HSE06 predicts that CaPtAl4 in No. 11 has a density of states within about 0.4 eV of the Fermi level of 0.266 states/eV per atom.
r2SCAN gives an Au_{Cu} center in Zr2CuS4 in No. 141 (on 1 of 4 sublattice sites) a density of states within about 0.4 eV of the Fermi level of 0.375 states/eV per atom.
PBEsol gives FeSN in No. 31 a density of states within about 0.4 eV of the Fermi level of 0.360 states/eV per atom, a spin polarisation near the Fermi level of -17.53 %, a shear modulus (Hill average) of 171.5 GPa, a Young's modulus (Hill average) of 414.1 GPa, a highest zone-centre vibration of the computed cell of 711.6 cm⁻¹ and a largest spin moment on one atom of 0.726 μB.
r2SCAN+rVV10 gives MnAu12Ag3 in No. 123 (remark: doubtful) a density of states within about 0.4 eV of the Fermi level of 0.317 states/eV per atom.
PBEsol gives Mg2Rh2Si in No. 127 a density of states within about 0.4 eV of the Fermi level of 0.405 states/eV per atom.
r2SCAN+SOC gives a Se_{Sb} center (next to 3 Ca, 1 Hf and 2 Zr) in Ca2HfZrSb4 in No. 10 (on 1 of 16 sublattice sites) a density of states within about 0.4 eV of the Fermi level of 0.246 states/eV per atom.
N12 gives a Sb_{Ge} center (site 1 of 3) in La2Pt3HfGe4 in No. 21 (on 1 of 12 sublattice sites) a density of states within about 0.4 eV of the Fermi level of 0.420 states/eV per atom.
r2SCAN-L predicts that a neutral O interstitial in HfZr2Zn3 in P4/mmm (24-atom cell) has a density of states within about 0.4 eV of the Fermi level of 0.469 states/eV per atom.